Simulation summary

compound & space group & functional & result \\
\hline
LiHf$_2$S$_4$ & C2/m & r²SCAN & nearest neighbours (Hf–S) 2.53 Å; nearest neighbours (Li–S) 2.62 Å \\
RbNa$_2$AsS$_4$ & I$\bar{4}$2m & r2SCAN+rVV10 & nearest neighbours (As–S) 2.17 Å; nearest neighbours (Na–S) 2.75 Å; nearest neighbours (Rb–S) 3.45 Å \\
TlMgVO$_4$ & F$\bar{4}$3m & r²SCAN & nearest neighbours (V–O) 1.70 Å; nearest neighbours (Mg–O) 1.90 Å; nearest neighbours (Tl–O) 3.46 Å \\
Ca$_3$Pd$_2$Ag$_7$ & R$\bar{3}$m & r²SCAN & nearest neighbours (Ag–Ag) 2.76 Å; nearest neighbours (Pd–Ag) 2.77 Å; nearest neighbours (Ca–Ag) 3.21 Å; nearest neighbours (Ca–Pd) 3.21 Å \\
RaYAuSe$_3$ & Cmcm & r2SCAN+rVV10 & nearest neighbours (Au–Se) 2.59 Å; nearest neighbours (Y–Se) 2.88 Å; nearest neighbours (Ra–Se) 3.31 Å \\
V4FeIr5 & P4/mmm & r²SCAN & nearest neighbours (Fe–Ir) 2.63 Å; nearest neighbours (V–Ir) 2.64 Å \\
α-CoSn$_3$ & - & r²SCAN & nearest neighbours (Co–Sn) 2.70 Å \\
Sr3CaI2Br6 & C2/m & r2SCAN+rVV10 & nearest neighbours (Ca–Br) 2.87 Å; nearest neighbours (Sr–Br) 3.03 Å; nearest neighbours (Sr–I) 3.22 Å \\